Ag2MgGeTeS3 (Cc) was studied in DFT-LDA (remark: doubtful: it includes the strain energy of another functional's geometry), where its mixing energy relative to Ag2MgGeS4 and Ag2MgGeTe4 in the Ama2 structure equals 13.14 meV/atom.
Within DFT-LDA, ordered Ag2MgGeTe3.5S0.5 (P1) (remark: doubtful: it includes the strain energy of another functional's geometry) is found to have a mixing energy relative to Ag2MgGeS4 and Ag2MgGeTe4 in the Ama2 structure of 9.753 meV/atom.